Calculated properties

ZrPtSn (space group P-62m, No. 189) / GGA-PBEsol (remark: without LO-TO splitting) / maximum zone-center phonon frequency (no LO-TO splitting) 205 cm^-1
MnInAl (space group Pmmm, No. 47) / GGA-PBEsol / average volume per atom 18.0 Å³ per atom
In2BAs2Sb (space group Imm2, No. 44) / r²SCAN / hole conductivity effective mass (directional harmonic mean) 0.062 m0
NaIn2SbTe2 (space group I-4m2) / LAK / average volume per atom 39.0 Å³ per atom
Zn4OTe3 (space group P-43m, No. 215) / DFT-LDA / DOS near E_F (about ±0.4 eV) 0.314 states/eV per atom
IrPdGe4 (space group P4/mmm) / MACE-MPA-0 (machine-learned potential) / Hill shear modulus 15.60 GPa / Young's modulus E in the Hill approximation 44.78 GPa / c11 134.4 GPa / c12 105.0 GPa / c13 104.6 GPa / c33 137.3 GPa
WFeIrRh (space group I-4m2) / r²SCAN / unit-cell parameter a 3.869 angstrom / c-axis lattice parameter 7.440 angstrom / D_calc 15.95 g/cc / mean nearest-neighbour distance 2.684 angstrom
CaAl2Si2-type BaMg2As2 / HSE / calculated E_gap 1.69 eV
LiInSSe (space group I212121, No. 24), +3% [100] uniaxial strain / PET-MAD-S 1.6 (machine-learned potential) / E_strain 1.925 meV atom⁻¹ / longitudinal stress in uniaxial tension (+) or compression (−) 0.871 GPa
Sc2AuAg (space group P4/mmm, No. 123) / r²SCAN / ΔH_f -0.59 eV/atom
Pt2CuAl (space group Fm-3m, No. 225) / GAM / ΔH_f -0.62 eV/atom
MgHf3C4 (space group Pm-3m, No. 221) / GGA-PBEsol / ν_H 0.264 / polycrystalline longitudinal sound velocity 5.922 km/s / transverse elastic wave velocity in the polycrystal 3.356 km/s / Debye characteristic temperature from elastic data 482.8 K